First-principles data

| Formula | Space group | Case | Functional | Remark | Result |
|---|---|---|---|---|---|
| tetragonal SnCuY₂ | P4/mmm, No. 123 | - | HSE06 | - | elastic constant C13 53.70 GPa; elastic constant C33 95.86 GPa; elastic constant C44 45.08 GPa; Poisson's ratio (Hill average) 0.279; longitudinal speed of sound in a polycrystal 4.261 km/s; transverse speed of sound in a polycrystal 2.358 km/s |
| tetragonal SnCdCuAgS₄ | I-4, No. 82 | - | r2SCAN | - | density 4.834 g/cm³; mean distance to the nearest neighbour 2.389 Å; lattice constant a 5.576 Å; lattice constant c 11.73 Å; mean distance from S to its 4 nearest neighbours 2.460 Å |
| cubic ordered Sc₀.₇₅In₀.₂₅N | Pm-3m, No. 221 | at 5 GPa | HSE06 | - | computed smallest direct gap 1.774 eV |
| Cr3N2 | R-3m | - | PBEsol | doubtful | transverse speed of sound in a polycrystal 3.408 km/s; elastic Debye temperature 544.0 K |